amorphous InGaZnO<sub>4</sub> with a low mass density of 5.24 g cm⁻³, O atom (bonded to 3 In and 1 Zn; 2.79 Å from the defect) at interstitial H (charge -1; as a hydroxyl; nearest metals Ga at 2.5 Å, In at 2.6 Å, In at 2.8 Å, In at 2.8 Å and In at 3.1 Å) / LAK on r²SCAN geometries (remark: such values missed their lab check; a learned potential made the glass; metals trap two of the electrons, and in HSE06 such forms are almost never as stable as charge +1) / C_Q (e²qQ/h) of ¹⁷O 2.51 MHz